Computed values

- amorphous InGaZnO4, O atom (bonded to 1 In, 1 Ga and 2 Zn; 3.23 Å from the defect) at an O vacancy with one H 2.6 Å away (charge -1; as H on metal; the missing O was bonded to 1 In, 1 Ga and 1 Zn; the metals nearest to the vacant site are In at 1.5 Å, Ga at 1.6 Å, Ga at 2.6 Å, Ga at 3.5 Å and Ga at 3.6 Å): r²SCAN (remark: such values missed their lab check; a learned potential made the glass; the structure isn't a minimum in HSE06; metals trap two of the electrons, and in HSE06 such forms are almost never as stable as charge +1) quadrupole coupling C_Q of ¹⁷O -2.38 MHz, field-gradient asymmetry η 0.88
- β-Si3N4(0001) with 6.0 NH2 and 6.0 NH per nm², band of the symmetric N-H stretch of weakly hydrogen-bonded NH2 bonded to Hf and Si (one mode per cell) at the reacting site before the step N-HfCl2(NH2)* + NH3 → N-HfCl(NH2)2* + HCl (earlier: HfCl4 binds at N-H and loses Cl as HCl, then NH3 replaces the grafted group's Cl with NH2, releasing HCl), 1.5 nm² cell: PBEsol (remark: not checked against measurements; rough, from few k-points) infrared intensity (per cell, summed over both in-plane directions) 85 km/mol
- anatase TiO2 in I41/amd, no. 141, substitutional Sn on the Ti site (Sn_Ti), spin-polarized, total moment 1 μB at charge state +1 and 0 μB at charge state 0: r²SCAN (remark: one charge would lose its carrier to a band; the host also self-traps holes; from an extrapolated curve; such barriers missed their lab check, and real ones can be far lower) classical capture barrier from the configuration-coordinate curves (hole capture at charge 0) 0.21 eV, Marcus capture barrier (hole capture at charge 0) 0.23 eV
- 4H-SiC, P-Sc pair (P_Si–Sc_Si), 4H polytype, charge +1, spin 1/2, on the quasi-cubic site of Si and the quasi-cubic site of Si, about C1 symmetry, nucleus: C with 4 Si at 1.88 to 1.90 Å, 2.8 Å from the atom with the most spin: HSE06 isotropic ¹³C hyperfine coupling a 11.3 MHz, axial ¹³C hyperfine coupling b (A∥ = a + 2b) 8.59 MHz, net spin on the atom (in its Voronoi cell) 0.075 electrons, net s spin on the atom (in its PAW sphere) 0.003 electrons, net p spin on the atom (in its PAW sphere) 0.046 electrons
- Mo3Si in Pm-3n, no. 223, He interstitial (He_i), a further low-energy position, He adjacent to 3 Mo and 1 Si, 1.66 Å off the closest undisplaced Si site: PBEsol on rescaled r²SCAN geometries (remark: not checked against measurements) relative energy (above r2SCAN's most stable site, which has He next to 3 Mo and 2 Si; without zero-point energy) 0.26 eV
- Ir in Fm-3m, no. 225, step edge parallel to [1-10] between (110) terraces, obtained from the unreconstructed stepped (5 5 -1) surface with single-layer steps and 9.6 Å terraces: r²SCAN+rVV10 on rescaled PBEsol geometries (remark: this method missed its lab check; not converged with the slab's thickness or the k-mesh; the unreconstructed terrace may be unstable against steps) step formation energy per period -104 meV, step formation energy per length -38.2 meV/Å
- B on Si's site with added H near the interface of SiO2 on Si(001) (model 2), 2.8 Å into the Si from interface 1: r²SCAN (remark: one site in one model; includes a wider rearrangement of the stack; not checked against measurements) binding energy (positive if bound) relative to interstitial H 7.0 Å into the Si (Fermi level at the VBM of Si) 1.08 eV, binding energy (positive if bound) relative to interstitial H 7.0 Å into the Si (Fermi level at mid-gap of Si) 1.08 eV, binding energy (positive if bound) relative to interstitial H 7.0 Å into the Si (Fermi level at the CBM of Si) 0.71 eV
- amorphous AlOF, ligand transfer F* + BBr3 → Br* + BFBr2, which hands Br to a top Al atom (originally bonded to 4 F and 2 O), 1.39 nm² cell: RPBE//r²SCAN+rVV10 (remark: not checked against measurements; includes a rearrangement after desorption; one site of one small amorphous model; the starting site has a lower form) desorption energy of the gaseous product -1.37 eV
- a single Na adatom on bare MgO(100): transition-state theory on PBEsol with r²SCAN+rVV10's prefactor (remark: the same calculation in r2SCAN+rVV10 missed its lab check on barriers) rate per path of hopping in the easiest direction (25 °C) 2.4e+10 s⁻¹, rate per path of hopping in the easiest direction (100 °C) 7.1e+10 s⁻¹, rate per path of hopping in the easiest direction (250 °C) 2.4e+11 s⁻¹
- 1.56 at.% Zn-substituted Ge (Fd-3m, impurity density 6.8×10²⁰ cm⁻³), periodic dopants in charge state q = 0, undoped lattice parameters from r2SCAN, w/o SOC, CB edge taken as E_c(L): HSE06 on r²SCAN geometries (remark: this method missed its lab check; the band edge that is followed isn't the host's outermost in this method) computed change in the band gap on doping (between the host-like band edges) -0.161 eV
- BN in F-43m, no. 216, Ge interstitial (Ge_i), at the lowest point of the migration energy curve: PBEsol (remark: a rival form or path lies close; not checked against measurements) relaxation volume (charge +2, Fermi level at the valence band top) 20.9 Å³, relaxation volume (charge +2, Fermi level at the conduction band bottom) 21.8 Å³
- fluorinated monoclinic HfO2(-111) with a surface F density of 18.3 × 10¹⁴ cm⁻², C atom (bonded to 2 H, C and Zn; C-C 1.53 Å, C-Zn 1.96 Å) of intact adsorbed ZnEt2, adsorption density 0.76 nm⁻²: r²SCAN on r²SCAN+rVV10 geometries (remark: the surface is metastable, as it has a lower form; a bond of the surface opens) Bader charge of C (ground state) -0.26 e, Bader charge of C (with the core hole, counting its charge) -1.12 e, adsorbate's gain of Bader electrons with the core hole (which overstates the charge transfer) 0.13
- quartz-type GeO2, F-F pair (F_O–F_O), charge -1, spin 1/2, about C1 symmetry, nucleus: Ge with 3 O at 1.81 to 1.82 Å and 1 Ge at 2.67 Å, 2.67 Å from the atom with the most spin: PBEsol on HSE06 geometries (remark: this charge is never the stable one; the isotropic part lacks core polarization) isotropic ⁷³Ge hyperfine coupling a -566 MHz, axial ⁷³Ge hyperfine coupling b (A∥ = a + 2b) -7.44 MHz
- isolated Bi adatom at a close-packed step edge of Ag(100): transition-state theory on PBEsol with r²SCAN+rVV10's prefactor (remark: the same calculation in r2SCAN+rVV10 missed its lab check on barriers; the prefactor is assumed, and may be tenfold off) rate per path of descending the step by exchange (25 °C) 1000 s⁻¹, rate per path of descending the step by exchange (100 °C) 71000 s⁻¹, rate per path of descending the step by exchange (250 °C) 9.1e+06 s⁻¹, rate per path of descending the step by exchange (400 °C) 1.3e+08 s⁻¹
- B2H6 on clean Cu2O(111), coverage 0.81 per nm², reacted: 1 of its B on 1 Cu, 1 of its B on 1 O, 2 of its H on 1 Cu, rearranged, and in the adsorbate 1 B-H bond opened: RPBE-D3//r²SCAN+rVV10 (remark: not checked against measurements; other products may be lower) reactive adsorption energy from the gas (negative if exothermic) -1.48 eV
- aqueous F⁻-assisted H2O2 oxidation of the Si-Si bond of SiH(SiH3)(OH)-SiH3, a cluster model for silicon, 3 additional explicit water molecules, 1 M preassociated etchant, stepwise oxidation: DLPNO-CCSD(T)/CBS//B3LYP-D4 plus ωB97M-V/SMD solvation (remark: this method missed its lab check) Gibbs energy barrier at 25 °C (largest rise from the reactants or any minimum reached first) 62.4 kJ/mol, log10 of the Eyring rate per bond in s⁻¹ (25 °C, 1 mol/L of preassociated etchant) 1.9
- interstitial H near the interface of amorphous La2O3 on amorphous SiO2, 5.3 Å into the amorphous La2O3 from interface 2, bonded to 1 O at charge +1, bonded to 3 La at charge -1, Fermi level at the VBM of amorphous La2O3, against H2 molecules: HSE06 (remark: one site in one model; not converged with the cell's size; not checked against measurements) formation energy (charge -1) 3.20 eV
- Cu(CH3CH(CH2)CH3)* ⟶ Cu* + CH3CH(CH2)CH3* over the mixed Al/Cu termination of θ-phase CuAl2(101): harmonic transition-state theory on RPBE//rev-vdW-DF2 (remark: a bond is so stretched that an adsorbate may be little more than its pieces; the surface itself rearranges; only an estimate, as no saddle converged) log10 of the forward rate constant in s⁻¹ (200 °C) 13.0, log10 of the forward rate constant in s⁻¹ (300 °C) 13.1, log10 of the forward rate constant in s⁻¹ (400 °C) 13.1
- TiSi in Pnma, no. 62, Ag interstitial (Ag_i): optB86b-vdW on r²SCAN geometries (remark: not checked against measurements; it pushes an atom of Si off its site) solution energy (against bulk Ag) 5.01 eV
- Rh atom inserted into amorphous HfAl2O5, q = +2, E_F = E_g/2 above the VBM, average of the lowest-energy sites of all cells: DD-PBE0 on r²SCAN geometries (remark: not checked against measurements; a learned potential made the glass; the glass settled further in some cells) solution energy (against a free Rh atom) -2.35 eV
- amorphous SiO2 with 1.4 free OH per nm², ligand transfer O* + BBr3 → O-BBr2* + Br*, which hands Br to a top Si atom (originally bonded to 4 O), 1.45 nm² supercell: transition-state theory on r²SCAN+rVV10 (remark: not checked against measurements; one patch of a glass that a learned potential made; the site is in a strained three-membered ring; the surface is metastable, as it has a lower form) log10 of the rate of crossing the barrier in s⁻¹ (from the gas at 1 Torr, per free site, 150 °C) 2.9, log10 of the rate of crossing the barrier in s⁻¹ (from the gas at 1 Torr, per free site, 250 °C) 2.5, log10 of the rate of crossing the barrier in s⁻¹ (from the gas at 1 Torr, per free site, 350 °C) 2.3, log10 of the rate constant of crossing the barrier in s⁻¹ (from the adsorbed state, 150 °C) 9.0, log10 of the rate constant of crossing the barrier in s⁻¹ (from the adsorbed state, 250 °C) 9.6, log10 of the rate constant of crossing the barrier in s⁻¹ (from the adsorbed state, 350 °C) 10.1
- gas-phase oxidative-addition pathway from RhCl(PF3) + H2S to RhH(SH)Cl(PF3): ωB97M-V//ωB97X-D3(BJ) (remark: this method missed its lab check on transition metals' reaction enthalpies) reaction enthalpy at 298 K -96.3 kJ/mol, Gibbs energy of reaction at 100 °C and 1 bar -38.4 kJ/mol, Gibbs energy of reaction at 200 °C and 1 bar -22.7 kJ/mol, Gibbs energy of reaction at 300 °C and 1 bar -7.3 kJ/mol, Gibbs energy of reaction at 400 °C and 1 bar 8.0 kJ/mol
- aqueous conversion of [VF3(OH)(H2O)2]⁻ (distorted octahedral, triplet) to [VF3(OH)]⁻ (tetrahedral, triplet), reaction balanced with liquid water: ωB97M-V/SMD//B3LYP-D4 with no outer waters (remark: not checked against measurements) standard Gibbs energy change at 25 °C 11.6 kJ/mol
- gaseous ZnMe(Me-amd), name: (N,N'-dimethylacetamidinato)(methyl)zinc: binary-encounter-Bethe (BEB) theory on G0W0 levels//ωB97X-D3(BJ) (remark: not checked against measurements) electron energy at the peak of the ionization cross section 80 eV